clean ruthenium (0001) surface, TiI4 adsorbed, 1.01 nm² periodic slab, gas held at 10 Pa
functional: transition-state theory on r2SCAN+rVV10
common logarithm of the fraction of sites occupied by the intact molecule at equilibrium at 250 °C, disregarding reactions: 0.0

beta-Si3N4 in #176, arsenic substituting for silicon, charge 0, spin 1/2, about Cs symmetry, nucleus: N with 2 Si at 1.75 Å and 1 As at 1.85 Å, 1.85 Å from the atom with the most spin
functional: HSE
remark: this charge is never the stable one
principal component of A(¹⁴N) with the smallest absolute value: 6.63 MHz
intermediate-magnitude principal value of the ¹⁴N hyperfine tensor: 6.89 MHz
¹⁴N hyperfine A-tensor eigenvalue with the largest absolute value: 11.4 MHz
core-polarization correction to the ¹⁴N Fermi-contact hyperfine coupling: -1.02 MHz

inward N diffusion step at the NiSi(111) surface terminated by Ni and Si, axes b < a < c, the most weakly bound atom of an adsorbed layer of 10.4 N atoms/nm² (8 per cell), with the others left on the surface, from its most stable site up to 2.15 Å deep to that 2.15 to 4.3 Å deep
functional: BEEF-vdW on rescaled rev-vdW-DF2 geometries
remark: not checked against measurements; a whole plane shifted sideways, so it may depend on the slab's size; metastable, as a structure with a displaced host atom lies lower
overall energy barrier without zero-point correction: 1.87 eV

OH-terminated amorphous HfO2 (6.7 OH/nm²), reaction O-H* + O-Hf(C5H5)(NMe2)2* → (O)2Hf(C5H5)(NMe2)* + HNMe2 (later ligand exchange; following O-H* + HfCp(NMe2)3 → O-Hf(C5H5)(NMe2)2* + HNMe2; the grafted Hf is bonded to one O and one OH of the surface), surface cell area 1.19 nm²
functional: RPBE//r2SCAN+rVV10
remark: not checked against measurements; one patch of a glass that a learned potential made
overall reaction energy, products separated: -0.93 eV
energy change of reaction up to the adsorbed products: -0.14 eV